DFT results

| crystal | symmetry | theory | remark | enthalpy of mixing ΔH_mix from the Pmm2 end members Ta3Ti5Si8 and Ta3Hf5Si8 [meV/atom] |
|---|---|---|---|---|
| Ta3Hf4TiSi8 | Pmm2 | DFT-PBEsol | doubtful: it includes the strain energy of another functional's geometry | 5.640 |
| Ta3Hf3Ti2Si8 | Pmm2 | rVV10 | doubtful: it includes the strain energy of another functional's geometry | 6.056 |